Simulation summary

crystal; symmetry; system; functional; remark; result
W; Pm-3n; B hopping between interstitial positions; RPBE + harmonic transition-state theory on rescaled r2SCAN geometries and vibrations; the same calculation in r2SCAN missed its lab check on diffusivities; "log10 of the diffusivity in m²/s (100 °C) -15.1; log10 of the diffusivity in m²/s (400 °C) -11.3; log10 of the diffusivity in m²/s (800 °C) -9.6; activation energy of diffusion (Arrhenius slope at 400 °C) 0.63 eV; log10 of the diffusion prefactor D0 in m²/s (400 °C) -6.6"
HfN; Fm-3m; C hopping between interstitial positions, at the energy minimum C displaces one N atom and sits on its lattice site; r2SCAN+rVV10 + harmonic transition-state theory on rescaled r2SCAN geometries and vibrations; "not checked against measurements; most of the impurity would be trapped at vacancies, so a measured diffusivity would be lower; reaching this path from the most stable site may cost more"; "log10 of the diffusivity in m²/s (100 °C) -40.2; log10 of the diffusivity in m²/s (400 °C) -25.4; log10 of the diffusivity in m²/s (800 °C) -18.6; activation energy of diffusion (Arrhenius slope at 400 °C) 2.45 eV; log10 of the diffusion prefactor D0 in m²/s (400 °C) -7.1"
additional C atom in a-Ta50C25N25; -; averaged over cells, tunneling neglected; r2SCAN + harmonic transition-state theory; "not checked against measurements; a most stable site has a host atom moved to another place, and a lower one may have been missed; one hop may have a higher saddle; exchange with the host's own atoms wasn't searched, and may be easier; for H in metallic glasses such barriers are mostly above the measured ones; a learned potential made the glass; may be off by several orders of magnitude"; "log10 of the diffusivity in m²/s (25 °C) -63.1; log10 of the diffusivity in m²/s (100 °C) -51.8; log10 of the diffusivity in m²/s (400 °C) -31.6"
additional H atom in a-Ta4N; -; averaged over cells, tunneling neglected; RPBE + harmonic transition-state theory on rescaled r2SCAN geometries and vibrations; "not checked against measurements; for H in metallic glasses such barriers are mostly above the measured ones; a learned potential made the glass; may be off by several orders of magnitude"; "log10 of the diffusivity in m²/s (25 °C) -17.5; log10 of the diffusivity in m²/s (100 °C) -15.3; log10 of the diffusivity in m²/s (400 °C) -11.4"
WSi2; I4/mmm; S hopping between interstitial positions, along the fastest diffusion direction, in the (001) plane; r2SCAN+rVV10 + harmonic transition-state theory on rescaled r2SCAN geometries and vibrations; "not checked against measurements; most of the impurity would be trapped at vacancies, so a measured diffusivity would be lower"; "log10 of the diffusivity in m²/s (100 °C) -20.4; log10 of the diffusivity in m²/s (400 °C) -14.1; log10 of the diffusivity in m²/s (800 °C) -11.3; activation energy of diffusion (Arrhenius slope at 400 °C) 1.03 eV; log10 of the diffusion prefactor D0 in m²/s (400 °C) -6.4"
CoAl; Pm-3m; Br hopping between interstitial positions; RPBE + harmonic transition-state theory on rescaled r2SCAN geometries and vibrations; "not checked against measurements; run without spin, though r2SCAN would give the crystal moments; the small cell strains the interstitial, raising its energy; the small cell strains the saddle, raising its energy; most of the impurity would be trapped at vacancies, so a measured diffusivity would be lower"; "log10 of the diffusivity in m²/s (100 °C) -12.9; log10 of the diffusivity in m²/s (400 °C) -10.3; log10 of the diffusivity in m²/s (800 °C) -9.1; activation energy of diffusion (Arrhenius slope at 400 °C) 0.43 eV; log10 of the diffusion prefactor D0 in m²/s (400 °C) -7.1"
NbSi2; P6222; C hopping between interstitial positions, along the fastest diffusion direction, in the (001) plane; PBEsol + harmonic transition-state theory on rescaled r2SCAN geometries and vibrations; not checked against measurements; "log10 of the diffusivity in m²/s (100 °C) -19.2; log10 of the diffusivity in m²/s (400 °C) -13.5; log10 of the diffusivity in m²/s (800 °C) -10.8; activation energy of diffusion (Arrhenius slope at 400 °C) 0.95 eV; log10 of the diffusion prefactor D0 in m²/s (400 °C) -6.3"
TiAl3; I4/mmm; P hopping between interstitial positions, kick-out path with P replacing lattice Al, fastest axis [001]; r2SCAN+rVV10 + harmonic transition-state theory on rescaled r2SCAN geometries and vibrations; "not checked against measurements; most of the impurity would be trapped at vacancies, so a measured diffusivity would be lower"; "log10 of the diffusivity in m²/s (100 °C) -25.7; log10 of the diffusivity in m²/s (400 °C) -16.6; log10 of the diffusivity in m²/s (800 °C) -12.5; activation energy of diffusion (Arrhenius slope at 400 °C) 1.49 eV; log10 of the diffusion prefactor D0 in m²/s (400 °C) -5.5"